Simulation summary

1. interface of AlP0.0625As0.9375 with Al0.375Ga0.625As0.8125P0.1875 (substrate: GaAs(001)): HSE06 + SOC electron barrier from the first layer into the second 0.236 eV, hole barrier from the first layer into the second -0.339 eV, theoretical first layer's gap 1.987 eV, theoretical second layer's gap 1.884 eV